Task: estimate the transition-state theory on HSE06-D3(BJ)//r2SCAN+rVV10 result for the reaction OH* + PhCOOH → C7H5O2* + H2O (PhCOOH = benzoic acid) on methylated a-SiO2 (SiOCH model) with 2.8 Si-CH3 and 1.4 OH per nm² (1.45 nm² cell, gas at 10 Pa) (remark: r2SCAN+rVV10 missed its lab check on sticking probabilities; one patch of a glass that a learned potential made; the slab may have a lower form).
Answer: Arrhenius activation energy of the reaction from the adsorbed state (250 °C) 1.10 eV, log10 of the rate constant of the reaction from the adsorbed state in s⁻¹ (250 °C) 1.8, log10 of the reverse rate constant in s⁻¹ (250 °C) 3.4 and log10 of the reaction probability per collision (250 °C) -8.2